Crystal; Space group; Functional; ΔH_mix relative to LiBSe2 (I-42d) and LiBS2 (I-42d) [meV atom⁻¹]
Li2B2Se3S; C2; RPA@r2SCAN; 4.861
Li2B2SeS3; C2; RPA@r2SCAN; 5.433